Compound, Case, Functional, Remark, Enthalpy at 298 K relative to the separated reactants [kJ/mol]
product complex of the gas-phase protolysis CoCp(CO)2 + HCl → CoCl(CO)2 + CpH, calculated as a singlet, r2SCAN-D4//ωB97X-D3(BJ), not checked against measurements, 10.3
the product complex of the gas-phase reaction WF6 + Si(OH)2(OSiH3)2 → W(OSi(OH)(OSiH3)2)F5 + HF, singlet; second reactant: a molecular model of a geminal silanol; surface modeled: silica, PW6B95-D3(BJ)//ωB97X-D3(BJ), not checked against measurements, -51.3
prereaction adduct in the vapor-phase silylation RuF5 + Si2H6 → Ru(SiH3)F4 + SiH3F, spin multiplicity 4, PW6B95-D3(BJ)//ωB97X-D3(BJ), not checked against measurements, -84.0
exit-channel complex of the gas-phase HfCl4 + AlI3 → HfCl3I + AlClI2 ligand exchange, calculated as a singlet, PBE0-D3(BJ)//ωB97X-D3(BJ), not checked against measurements, -83.4
pre-reactive complex in the gas-phase insertion reaction of SiH2Cl2 with SiH2 to give SiH2ClSiH2Cl, calculated as a singlet, PW6B95-D3(BJ)//ωB97X-D3(BJ), not checked against measurements, -93.6
intermediate of the gas-phase protolysis Pt(MeCp)(CH3)3 + HI → Pt(MeCp)(CH3)2I + CH4, "spin multiplicity 1, reacting bonds limited to the existing Pt-C and the new H-C", r2SCAN-D4//ωB97X-D3(BJ), not checked against measurements, 67.8
the reactant complex of the gas-phase protolysis TiBr4 + N2H4 → Ti(NH2NH)Br3 + HBr, singlet, PW6B95-D3(BJ)//ωB97X-D3(BJ), not checked against measurements, -81.8
product complex of the gas-phase ligand exchange Ti(N(CH3)2)3Cp + AlH3 → TiH(N(CH3)2)2Cp + AlH2(N(CH3)2), calculated as a singlet, PW6B95-D3(BJ)//ωB97X-D3(BJ), not checked against measurements, -164.1
intermediate of the gas-phase oxidative addition Ru(cymene) + H2 → RuH2(cymene), "triplet, with both the old and the new bonds; cymene: p-cymene", ωB97M-V//ωB97X-D3(BJ) (ωB97X-V for some structures), not checked against measurements, -80.3
precursor complex in the gas-phase ligand metathesis of TaI5 with SiH3N(CH3)2 yielding Ta(N(CH3)2)I4 and SiH3I, calculated as a singlet, ωB97M-V//ωB97X-D3(BJ), not checked against measurements, -57.3
reactant complex of the gas-phase protolysis Nb((CH3)3CN)(N(CH3)2)3 + HCOOH → Nb((CH3)3CN)(N(CH3)2)2(HCOO) + HN(CH3)2, calculated as a singlet, PBE0-D3(BJ)//ωB97X-D3(BJ), not checked against measurements, -51.6
the product complex of the gas-phase reaction MoH2Cp2 + Si(NH2)4 → MoH(NH2)Cp2 + SiH(NH2)3, singlet; second reactant: a molecular model of an amino group; surface modeled: silicon nitride, r2SCAN-D4//ωB97X-D3(BJ), not checked against measurements, 106.7
product complex for the gas-phase protonolysis reaction NbF5 + HI → NbF4I + HF, calculated as a singlet, PW6B95-D3(BJ)//ωB97X-D3(BJ), not checked against measurements, 12.7
product complex of the gas-phase reaction Si(CH3)2(N(CH3)2)2 + Si(O)(OSiH3)3 → Si(CH3)2(N(CH3)2)(N(CH2)(CH3)) + Si(OH)(OSiH3)3, "doublet; second reactant: a molecular model of a non-bridging oxygen, which is an Si-O radical; surface modeled: silica", PBE0-D3(BJ)//ωB97X-D3(BJ), not checked against measurements, -172.4
product complex of the gas-phase ligand exchange Rh(acac)(cod) + AlH3 → RhH(cod) + AlH2(acac), "singlet; acac: acetylacetonate, cod: 1,5-cyclooctadiene", r2SCAN-D4//ωB97X-D3(BJ), not checked against measurements, -273.6
product complex of the gas-phase reaction Si(CH3)2(N(CH3)2)2 + Si(OH)(NH2)3 → Si(CH3)2(N(CH3)2)(OSi(NH2)3) + HN(CH3)2, singlet; second reactant: a molecular model of a silanol on nitride; surface modeled: silicon nitride, ωB97M-V//ωB97X-D3(BJ), not checked against measurements, -98.1
encounter complex in the gas-phase protolytic reaction of MoF5 with HCl yielding MoClF4 and HF, 2S+1 = 2, PW6B95-D3(BJ)//ωB97X-D3(BJ), not checked against measurements, -23.9
an intermediate of the gas-phase ligand exchange CuI + Al(CH3)3 → Cu(CH3) + Al(CH3)2I, "singlet, with both the old and the new bonds", r2SCAN-D4//ωB97X-D3(BJ), not checked against measurements, -154.5
"reaction intermediate of InCl3 + AlH3 → InHCl2 + AlH2Cl (ligand exchange, gas phase)", "singlet state, old and new bonds both present", PW6B95-D3(BJ)//ωB97X-D3(BJ), not checked against measurements, -138.0
reactant complex of the gas-phase reaction Ru(C2H5)Cp(CO) + SiH3OH → RuH(OSiH3)(C2H5)Cp(CO), "singlet; second reactant: a molecular model of a lone silanol, in its smallest model; surface modeled: silica", r2SCAN-D4//ωB97X-D3(BJ), not checked against measurements, -29.8
"reaction intermediate of ScCl3 + AlH(CH3)2 → ScHCl2 + Al(CH3)2Cl (ligand exchange, gas phase)", "singlet state, old and new bonds both present", PBE0-D3(BJ)//ωB97X-D3(BJ), not checked against measurements, -159.1
precursor complex in the gas-phase ligand metathesis of TaF5 with SiH3N(CH3)2 yielding Ta(N(CH3)2)F4 and SiH3F, calculated as a singlet, PW6B95-D3(BJ)//ωB97X-D3(BJ), not checked against measurements, -117.1
exit-channel complex of the gas-phase AlCl3 + AlH3 → AlHCl2 + AlH2Cl ligand exchange, calculated as a singlet, PW6B95-D3(BJ)//ωB97X-D3(BJ), not checked against measurements, -148.5
the reactant complex of the gas-phase ligand exchange SiF4 + AlCl3 → SiClF3 + AlCl2F, singlet, PBE0-D3(BJ)//ωB97X-D3(BJ), not checked against measurements, -26.6
product complex of the gas-phase protolysis Rh(C2H4)2Cp + HI → Rh(C2H4)2I + CpH, calculated as a singlet, r2SCAN-D4//ωB97X-D3(BJ), not checked against measurements, -30.7
exit-channel complex of the gas-phase Co(CH2CHCH2)(CO)3 + BH3 → CoH(CO)3 + BH2CH2CHCH2 ligand exchange, calculated as a singlet, r2SCAN-D4//ωB97X-D3(BJ), not checked against measurements, -58.4
prereactive complex in the gas-phase abstraction reaction of TiBr4 with SiCl3 forming TiBr3 and SiBrCl3, 2S+1 = 2, r2SCAN-D4//ωB97X-D3(BJ), not checked against measurements, -15.8
the reactant complex of the gas-phase protolysis AlCl3 + HI → AlCl2I + HCl, singlet, ωB97M-V//ωB97X-D3(BJ), not checked against measurements, -32.6
the reactant complex of the gas-phase ligand exchange SiH3N(CH3)2 + AlI3 → SiH2IN(CH3)2 + AlHI2, singlet, PW6B95-D3(BJ)//ωB97X-D3(BJ), not checked against measurements, -143.7
entrance-channel complex of the gas-phase CH3C(O)OH + c-(OSiH2OSiH2) → CH3C(O)OSiH2OSiH2OH reaction, singlet; second reactant: a molecular model of a siloxane ring of two Si; surface modeled: silica, PW6B95-D3(BJ)//ωB97X-D3(BJ), not checked against measurements, -54.8
precursor complex in the gas-phase ligand metathesis of AlF3 with SiCl4 giving AlClF2 and SiCl3F, calculated as a singlet, ωB97M-V//ωB97X-D3(BJ), not checked against measurements, -40.6
an intermediate of the gas-phase ligand exchange AlCl3 + AlI3 → AlCl2I + AlClI2, "singlet, with both the old and the new bonds", ωB97M-V//ωB97X-D3(BJ), not checked against measurements, -112.8